Calculated properties

When an O atom (neighbours Ga at 1.89 Å (which has 3 O), Zn at 2.03 Å (4 O), Ga at 2.10 Å (5 O), In at 2.28 Å (6 O); 2.68 Å from the defect) at an O vacancy (charge +1; the missing O was bonded to 1 In, 1 Ga and 2 Zn; nearest metals Ga at 1.7 Å, In at 2.4 Å, Zn at 2.4 Å, Zn at 2.9 Å and Zn at 3.4 Å) in amorphous InGaZnO4 generated with a cooling rate of 270 K/ps is calculated with LAK on r²SCAN geometries (remark: not checked against measurements; a learned potential made the glass; the structure isn't a minimum in HSE06; this form is never the stable one in HSE06), the ¹⁷O isotropic hyperfine coupling constant is -46.1 MHz, the smallest-magnitude principal value of the ¹⁷O hyperfine tensor is -36.5 MHz, the ¹⁷O hyperfine principal value (intermediate in magnitude) is -36.6 MHz and the ¹⁷O hyperfine principal value (largest in magnitude) is -65.2 MHz.
We ran ωB97X-D3(BJ) on MoOCl3 + H2O → Mo(OH)2Cl3 (addition, gas phase) and found that its distance in the product between the formerly bonded H and O atoms is 3.75 angstrom, its Mayer bond order (MBO) of the cleaved H–O bond in the product is 0.00, its length of the newly formed Mo–O bond in the product is 1.83 angstrom, its Mayer's bond order for the new molybdenum-oxygen bond in the reaction product is 1.15, its length of the newly formed H–O bond in the product is 0.97 angstrom and its Mayer's bond order for the new hydrogen-oxygen bond in the reaction product is 0.92.
When the (B_C–C_i) defect complex in 4H-carborundum in P6_3mc, hexagonal (4H polytype, charge 0, spin 1/2, on the quasi-cubic site of C, about Cs symmetry, nucleus: C with 4 Si at 1.88 to 1.91 Å, 2.99 Å from the atom with the most spin) is calculated with PBEsol on HSE06 geometries (remark: this charge is never the stable one), the isotropic HFCC for ¹³C is 14.4 MHz, the dipolar ¹³C hyperfine coupling constant T (A∥ = a_iso + 2T) is 0.84 MHz and the Voronoi spin population of the atom is 0.010 electrons.
We ran r²SCAN-D4//ωB97X-D3(BJ) on the loss of Cl⁻ from TaCl3(OH) on gas-phase electron attachment to leave neutral TaCl2(OH) (remark: not checked against measurements; a ground state's spin is unsure) and found that its thermochemical threshold at 0 K is 0.84 eV.